Computed values

monoclinic ScY$_{3}$Si$_{6}$N$_{8}$O$_{6}$ (space group No. 8) was studied in DFT-PBEsol, where its mean bond length at the Y site for 9-fold coordination equals 2.534 Å and its mean bond length at the Sc site for 9-fold coordination equals 2.463 Å.